Calculated properties

- Ta2TiVSe8 (space group C2/m): GGA-PBEsol ρ 7.346 g/cm³, mean nearest-neighbour distance 2.506 Å, a 11.25 Å, lattice parameter b 6.862 Å, c-axis length 6.398 Å, lattice angle β of the conventional cell 90.68 degrees